DFT results

formula & space group & functional & result \\
\hline
HfMoO$_{6}$Ta & P-31c & r2SCAN+U & V$_{zz}$ at the Hf nucleus 18.5 ×10²¹ V/m²; (V$_{xx}$ − V$_{yy}$)/V$_{zz}$ at the Hf site 0.00; modulus of the hafnium nuclear quadrupole coupling e²Qq/h 1505 MHz; highest ν$_{NQR}$(Hf) 322 MHz; V$_{zz}$ at the Ta nucleus 14.3 ×10²¹ V/m²; (V$_{xx}$ − V$_{yy}$)/V$_{zz}$ at the Ta site 0.00 \\
Ga$_{4}$NiRh$_{3}$ & Fmmm & r2SCAN & V$_{zz}$ at the Ni nucleus -1.37 ×10²¹ V/m²; (V$_{xx}$ − V$_{yy}$)/V$_{zz}$ at the Ni site 0.96; modulus of the nickel nuclear quadrupole coupling e²Qq/h 5.36 MHz; highest ν$_{NQR}$(Ni) 3.07 MHz; V$_{zz}$ at the Ga nucleus -2.03 ×10²¹ V/m²; (V$_{xx}$ − V$_{yy}$)/V$_{zz}$ at the Ga site 0.04 \\
FeO$_{4}$PaRb & Imma & r2SCAN+U & V$_{zz}$ at the Rb nucleus -6.45 ×10²¹ V/m²; (V$_{xx}$ − V$_{yy}$)/V$_{zz}$ at the Rb site 0.81; modulus of the rubidium nuclear quadrupole coupling e²Qq/h 20.8 MHz; highest ν$_{NQR}$(Rb) 11.5 MHz; V$_{zz}$ at the Fe nucleus 10.5 ×10²¹ V/m²; (V$_{xx}$ − V$_{yy}$)/V$_{zz}$ at the Fe site 0.02 \\
FeN$_{3}$NpRb & P-1 & r2SCAN & V$_{zz}$ at the Rb nucleus -6.73 ×10²¹ V/m²; (V$_{xx}$ − V$_{yy}$)/V$_{zz}$ at the Rb site 0.71; modulus of the rubidium nuclear quadrupole coupling e²Qq/h 21.7 MHz; highest ν$_{NQR}$(Rb) 11.7 MHz; V$_{zz}$ at the Fe nucleus 7.86 ×10²¹ V/m²; (V$_{xx}$ − V$_{yy}$)/V$_{zz}$ at the Fe site 0.09 \\
CSe$_{3}$V$_{3}$ & P2$_{1}$/m & r2SCAN & V$_{zz}$ at the C nucleus -0.94 ×10²¹ V/m²; (V$_{xx}$ − V$_{yy}$)/V$_{zz}$ at the C site 0.40 \\
CuTiZn$_{6}$ & P4/mmm & r2SCAN & V$_{zz}$ at the Cu nucleus -0.94 ×10²¹ V/m²; (V$_{xx}$ − V$_{yy}$)/V$_{zz}$ at the Cu site 0.00; modulus of the copper nuclear quadrupole coupling e²Qq/h 5.02 MHz; highest ν$_{NQR}$(Cu) 2.51 MHz \\
Au$_{3}$NiZn$_{6}$ & P2$_{1}$/m & r2SCAN & V$_{zz}$ at the Ni nucleus 0.78 ×10²¹ V/m²; (V$_{xx}$ − V$_{yy}$)/V$_{zz}$ at the Ni site 0.18; modulus of the nickel nuclear quadrupole coupling e²Qq/h 3.07 MHz; highest ν$_{NQR}$(Ni) 1.55 MHz \\
K3OBr & Pm-3m & r2SCAN+rVV10 & V$_{zz}$ at the K nucleus -9.70 ×10²¹ V/m²; (V$_{xx}$ − V$_{yy}$)/V$_{zz}$ at the K site 0.00; modulus of the potassium nuclear quadrupole coupling e²Qq/h 14.2 MHz; highest ν$_{NQR}$(K) 7.08 MHz; V$_{zz}$ at the O nucleus 0.00 ×10²¹ V/m²; V$_{zz}$ at the Br nucleus 0.00 ×10²¹ V/m² \\